Simulation summary

1. potassium plumbate [P63/mcm, hexagonal]: r2SCAN a-axis lattice thermal conductivity at room temperature (r2SCAN, phonon BTE) 4.25 W/(m·K), lattice thermal conductivity along the b axis at room temperature (BTE, r2SCAN) 4.25 W/(m·K), lattice thermal conductivity κL in the c direction at room temperature from the phonon BTE with the r2SCAN functional 2.50 W/(m·K), MFP below which phonons contribute 50% of κ_lat at room temperature (r²SCAN, BTE) 29.1 nm, isotope-pure κph at room temperature, averaged over directions (BTE, r2SCAN) 3.68 W/(m·K), four-phonon scattering fraction for heat-carrying modes at room temperature from the Boltzmann transport equation with r2SCAN 7.6 %
2. GaSe2 [P-1, triclinic]: r²SCAN+D4 formation enthalpy -0.49 eV atom⁻¹